Calculated properties

- β-gallium(III) oxide in C2/m, nitrogen dopant on an oxygen site, O site (CN = 3, shared by two Ga tetrahedra), charge-neutral, spin 2S = 1, 1x10^20 defects per cm³, mean over crystal directions: HSE06 (partly with r²SCAN force constants) + T-matrix and Boltzmann transport (remark: the same calculation in r2SCAN missed its lab check; leaves out scattering by the defect's spin or reorientation; probably a little high, from the phonon mesh) phonon thermal conductivity degradation (T = 300 K) 1.6 %, defect-induced thermal resistivity at 300 K 1.0 m K/kW
- cubic diamond (carbon), platinum substitutional, q = +1, 1 unpaired spin, defect density 1e20 cm⁻³, without phonon-carrier scattering: HSE06 (partly with r²SCAN force constants) + T-matrix and Boltzmann transport (remark: the same calculation in r2SCAN missed its lab check on dopants that give free carriers; leaves out scattering by the defect's spin or reorientation; rough, as its electronic state depends on the k-points; the force constants are rough) phonon thermal conductivity degradation (T = 300 K) 86 %, defect-induced thermal resistivity at 300 K 2.4 m K/kW
- GaAs (gallium arsenide), cobalt dopant on a gallium site, defect conc. 1E20/cm3, q = -1, 3 unpaired e⁻, excl. free-carrier scattering: HSE06 (partly with r²SCAN force constants) + T-matrix and Boltzmann transport (remark: the same calculation in r2SCAN missed its lab check on dopants that give free carriers; the defect's scattering is probably a little low; leaves out scattering by the defect's spin or reorientation; the change in the bonds probably reaches beyond the atoms calculated) phonon thermal conductivity degradation (T = 300 K) 12 %, defect-induced thermal resistivity at 300 K 3.0 m K/kW
- 4H-silicon carbide, gallium dopant on a silicon site, 4H polytype, Si(h) site, q = -1, no phonon-carrier scattering, defect concentration 1×10²⁰ cm⁻³, directionally averaged: r²SCAN + T-matrix and Boltzmann transport (remark: this method missed its lab check on dopants that give free carriers; the defect's scattering is probably a little low) phonon thermal conductivity degradation (T = 300 K) 50 %, defect-induced thermal resistivity at 300 K 2.3 m K/kW
- AlN (aluminum nitride), platinum dopant on an aluminum site, defect charge -3, Pt in a relaxed off-site position, scattering by free carriers excluded, 1e20 defects per cm³, mean over crystal directions: PBEsol (partly with r²SCAN force constants) + T-matrix and Boltzmann transport (remark: the same calculation in r2SCAN missed its lab check on dopants that give free carriers; the defect's scattering is probably a little low) phonon thermal conductivity degradation (T = 300 K) 78 %, defect-induced thermal resistivity at 300 K 11 m K/kW
- wurtzite GaN in P63mc, interstitial H, charge +1, no free-carrier scattering, 1e20 defects/cm³, averaged over directions: r²SCAN + T-matrix and Boltzmann transport (remark: this method missed its lab check on dopants that give free carriers; the defect's scattering is probably a little low; rough, as an atom is too loosely held to be harmonic) phonon thermal conductivity degradation (T = 300 K) 58 %, defect-induced thermal resistivity at 300 K 5.8 m K/kW
- sapphire (aluminum oxide), germanium dopant on an aluminum site, charge state +1, free-carrier scattering neglected, defect concentration 1 × 10²⁰ cm⁻³, directionally averaged: HSE06 (partly with r²SCAN force constants) + T-matrix and Boltzmann transport (remark: the same calculation in r2SCAN missed its lab check on dopants that give free carriers; the defect's scattering is probably a little low) phonon thermal conductivity degradation (T = 300 K) 13 %, defect-induced thermal resistivity at 300 K 3.9 m K/kW
- ZnInGaO4 in R3m, Pt on In's site, ordered model, charge +1, no free-carrier scattering, 1e20 defects/cm³, averaged over directions: PBEsol (partly with r²SCAN force constants) + T-matrix and Boltzmann transport (remark: the same calculation in r2SCAN missed its lab check on dopants that give free carriers; the defect's scattering is probably a little low; the real, disordered material conducts heat much less well; probably a little high, from the phonon mesh) phonon thermal conductivity degradation (T = 300 K) 8.9 %, defect-induced thermal resistivity at 300 K 4.2 m K/kW
- bixbyite In2O3 in Ia-3, Co on In's site, S6-symmetric In site, neutral, 1e20 defects/cm³: HSE06 (partly with r²SCAN force constants) + T-matrix and Boltzmann transport (remark: the same calculation in r2SCAN missed its lab check) phonon thermal conductivity degradation (T = 300 K) 4.5 %, defect-induced thermal resistivity at 300 K 3.7 m K/kW